crystal & symmetry & theory & signed inversion gap at the r2SCAN level (positive if normal, negative if inverted) [eV] \\
\hline
La2IrAs & R-3m & r²SCAN with spin-orbit coupling & 0.06 \\
cadmium polonide & No. 216 & r²SCAN with spin-orbit coupling & -0.84 \\
K2CdSiTe4 & I-42m & r²SCAN with spin-orbit coupling & 1.41 \\
KSrBi & No. 194 & r²SCAN with spin-orbit coupling & 0.13 \\
Pb$_{2}$GeSe$_{3}$ & No. 164 & r²SCAN with spin-orbit coupling & -0.01 \\
GeAsTe & No. 166 & r²SCAN with spin-orbit coupling & -0.62 \\
TlIrBr6 & R-3 & r²SCAN with spin-orbit coupling & 0.01 \\
LiGaSn2 & Imma & r²SCAN with spin-orbit coupling & -0.36 \\
CaHgPb & No. 186 & r²SCAN with spin-orbit coupling & -1.95 \\
La2OsI2 & R-3m & r²SCAN with spin-orbit coupling & 0.33 \\
RbNa$_{2}$Bi & No. 59 & r²SCAN with spin-orbit coupling & -0.03 \\
KCd$_{4}$As$_{3}$ & No. 166 & r²SCAN with spin-orbit coupling & -0.20 \\